Computed values

Pt₂Pd₂Ni₅ (C2/m) by AM05 (remark: doubtful: it includes the strain energy of another functional's geometry) → heat of formation 0.00 eV per atom
Sn₄Hg₂Se₂STe₃ (Pm) by PBEsol → heat of formation -0.27 eV per atom